First-principles data

Crystal  System  Method  Remark  Calculated Eg (counting any defect levels) [eV]
wurtzite GaN containing 29.2 at.% scandium relative to total cations  zero external stress, random alloy modelled by one Ga34Sc14N48 SQS  HSE06 on r²SCAN+rVV10 geometries  this method missed its lab check  3.74
Te-substituted HfO2 with the tetragonal P42/nmc structure and an Te cation fraction of 12.5%  zero external stress, random alloy modelled by one Hf28Te4O64 SQS  DFT-HSE06  not checked against measurements; the tetragonal cell is distorted, and is tetragonal only on average  4.89